RPBE gives Sn2GaNi3 [#191] a H adsorption energy minus CO adsorption energy (RPBE) of 0.98 eV.
hybrid DFT (HSE06) predicts that CrAl3Zn2O8 [#166] has a calculated band gap Eg of 5.19 eV.
DFT (r2SCAN) predicts that Ti2Ni3Ge [P63/mmc] has a shear elastic modulus of 91 GPa and a Young modulus of 236 GPa.
DFT (r2SCAN) gives Sc6Mg2O [Fm-3m] a ρ_calc of 2.95 g/cm³, an energy relative to the most stable decomposition products of 52 meV per atom, a cohesive energy of the solid of 4.07 eV atom⁻¹ and a Fermi-level density of states of 0.81 per eV per atom.
DFT (r2SCAN) gives TiTa3Si2 [Fmm2] a formation enthalpy of -0.65 eV atom⁻¹.
r2SCAN+rVV10 gives ordered Mg0.8Zn0.2Se [#36] a shear elastic modulus of 18 GPa and a Young modulus of 50 GPa.
DFT (r2SCAN) predicts that BaRe2O8 (barium perrhenate) [#164] has a total magnetic moment per atom of 0.00 μB per atom.
r2SCANh predicts that Be16Si15CAs16P16 [P1] has a formation enthalpy of -0.34 eV atom⁻¹.
the study of a defect (r2SCAN, against HSE06's band edges) predicts that a Zr atom occupying a Ta lattice site (Zr_{Ta}) in BiTaO4 (bismuth tantalate) [#52] has a ΔEf of the defect at midgap under optimal growth conditions for its formation of 0.18 eV.
hybrid DFT (HSE06) gives La3NdGa4O12 [Pm] (remark: 4f moments left out) a total magnetic moment per atom of 0.00 μB per atom.
DFT (r2SCAN) predicts that Gd2Mo3O12 (gadolinium molybdate) [#32] has a ρ_calc of 4.53 g/cm³, an energy relative to the most stable decomposition products of 9 meV per atom and a cohesive energy of the solid of 6.16 eV atom⁻¹. In the lab, Gd2Mo3O12 (phase not stated) shows a density of 4.6 g/cm³.
r2SCAN, quasi-harmonic to first order predicts that TiZr2C3 [#164] has a r2SCAN-calculated average linear thermal expansivity at room temperature of 6.3 10⁻⁶/K, a mean linear CTE (300–1000 K, r2SCAN) of 7.5 10⁻⁶/K, a thermodynamic Gruneisen parameter γth at room temperature from the r2SCAN meta-GGA of 1.72 and a constant-volume thermal pressure coefficient at room temperature from the r2SCAN functional of 4.37 MPa/K.